Calculated properties

unsupported orthorhombic SnO2(001) film (α-PbO2 type, Pbcn, 3 cation layers), Miller indices referred to a 4.7 × 5.7 × 5.2 Å cell, clean surface | r²SCAN+rVV10 (remark: not checked against measurements) | surface stress along the cell's 4.72 Å edge (positive if tensile) 2.68 N/m | surface stress perpendicular to the cell's 4.72 Å edge (positive if tensile) 2.48 N/m | magnitude of the shear surface stress along the cell's 4.72 Å edge 0.00 N/m